First-principles data

Task: estimate the HSE06 result for CsSi8H (P2/m).
Answer: calculated least direct gap 1.28 eV

Task: estimate the r2SCAN+rVV10 result for a (11-23) slab of Te3Se3 (R-3).
Answer: surface energy 0.2 J/m2

Task: estimate the r²SCAN result for potassium rhodium zinc arsenide (K2Rh2Zn4As5) (I4/mmm).
Answer: density 5.46 g/cm³, energy above competing phases 37 meV/atom, cohesive energy 3.03 eV/atom and states at Fermi level 0.13 per eV per atom

Task: estimate the isotropic Eliashberg theory in r2SCAN result for lithium rhodium hydride (Li4RhH4) (I4/m) (spin-orbit: if heavy).
Answer: superconducting temperature by isotropic Eliashberg theory in r2SCAN, with any correction for spin-orbit coupling 0.0 K

Task: estimate the r2SCANh, of the electrons alone, at long wavelengths result for CsRb3Hf4Ge3O16 (P1).
Answer: refractive index 1.582 and birefringence 0.011

Q: What does r2SCANh give for ordered Bi2Zr0.75Ti1.25O7 (P1)?
A: The electronic permittivity is 5.51, the lowest optical vibration at Γ is 42 cm⁻¹ and the highest vibration at Γ, with the longitudinal shift is 786 cm⁻¹.

Task: estimate the r2SCAN+U result for aluminum molybdenum oxide (AlMoO3) (P-6m2).
Answer: magnetic moment 0.0 μB/atom

Task: estimate the r²SCAN result for magnesium tantalum oxide (Mg6TaO8) (Cmme).
Answer: magnetic moment 0.0 μB/atom

Q: What does r2SCAN+rVV10 give for a (100) slab of CsRbMgCd2Te4 (Ima2) (remark: may be polar)?
A: The surface energy is 0.7 J/m2.

Task: estimate the HSE06 result for ordered K0.5Na0.5MgHF2 (Cmmm).
Answer: calculated band gap 7.0 eV

Q: What does r2SCAN+rVV10 give for LiBe5NOF12 (P1)?
A: The volume is 12 Å³/atom.

Q: What does r²SCAN give for RbCu2SbSe4 (P3121)?
A: The magnetic moment is 0.0 μB/atom.